Simulation summary

DFT (r2SCAN) predicts that NbSiCSn (P3m1, no. 156) has an average volume per atom of 17 Å3/atom.